DFT results

- bixbyite indium sesquioxide (Ia-3), Ga_In–N_O pair, charge +2, spin 1/2, on the In site with 6 O at a mean 2.19 Å, about C1 symmetry, nucleus: In with 5 O at 2.10 to 2.17 Å, 3.04 Å from the atom with the most spin: r2SCAN on HSE06 geometries quadrupolar coupling constant CQ of ¹¹⁵In 311 MHz, site spin magnetisation (Voronoi-cell integration) 0.010 electrons